Simulation summary

Formula, Space group, Case, Method, Computed VBM–CBM gap [eV]
ScWN3, No. 12, on the lattice of YWN3, HSE06, 1.48
BaRuPF, No. 129, +2% uniaxial strain along [100], HSEsol, 0.00